DFT results

MACE-MPA-0+D3(BJ) (machine-learned potential) predicts that Ca₃GeO (space group Imma, #74) ((001) in-plane biaxial strain of +0.75%) has a minimum optical phonon frequency ω_min at the Γ point (imaginary modes negative) of -40.87 cm⁻¹.
r²SCAN+rVV10 gives HfPd₂ (space group Fddd, #70) a calculated bandgap of 0.00 eV.
HSE06 gives L12 Fe3Ga (space group Pm-3m) (+2% biaxial strain in the (001) plane, other dimensions held) (remark: without LO-TO splitting) a highest-frequency Γ mode without LO–TO splitting of 277 cm⁻¹.
r²SCAN predicts that LuInP2O8 (space group I-4m2) has a directional harmonic mean hole mass ⟨1/m_h*⟩⁻¹ of 2.854 mₑ, a modulus of rigidity (Hill average) of 73.35 GPa, a VRH Young's modulus of 191.2 GPa, a highest zone-center phonon frequency of the computed cell of 1065 cm⁻¹, an excess enthalpy over a mechanical mixture of I41/amd LuPO₄ and I41/amd InPO₄ of 2.057 meV/atom and a Poisson's ratio ν_H in the Hill approximation of 0.303.
PBEsol+U gives MgCd₃Te₄ (space group P4̄m2, #115) a V/N of 34.0 Å³ per atom.
PBEsol gives CdPbTeO₆ (space group P312, #149) (remark: without LO-TO splitting) a highest-frequency Γ mode without LO–TO splitting of 641 cm⁻¹.
SCAN+rVV10 gives TeSeO₄ (space group Pmc2₁, #26) (remark: doubtful: the cell and its end members may not have kept one structure) an excess enthalpy over a mechanical mixture of Pmc21 SeO₂ and Pmc21 TeO₂ of -5.237 meV/atom.
PET-OMAD-S (machine-learned potential) predicts that MgCrO₄ (space group Cmcm, #63) has a modulus of rigidity (Hill average) of 43.16 GPa, a VRH Young's modulus of 106.1 GPa, a Poisson's ratio ν_H in the Hill approximation of 0.230, a longitudinal sound velocity v_l (polycrystalline) of 6.195 km/s, a polycrystalline transverse sound velocity of 3.670 km/s and a Debye temperature Θ_D from the average sound velocity of 526.9 K.
PET-OMAD-S (machine-learned potential) gives AgCu₂AsTe₄ (space group I4̄2m, #121) ((001) in-plane biaxial strain of +0.8%) (remark: without LO-TO splitting) a highest-frequency Γ mode without LO–TO splitting of 196 cm⁻¹.
optB88-vdW gives MgCdHg₂S₄ (space group Pm, #6) a directional harmonic mean hole mass ⟨1/m_h*⟩⁻¹ of 0.268 mₑ.
r²SCAN gives AlB2-type CrB₂ (under +1.5% shear between [11̄00] and [112̄0]) (remark: without LO-TO splitting) a highest-frequency Γ mode without LO–TO splitting of 896 cm⁻¹.
PBEsol predicts that Hf2V2C3 (space group I4/mmm) has a formation energy of -0.55 eV atom⁻¹.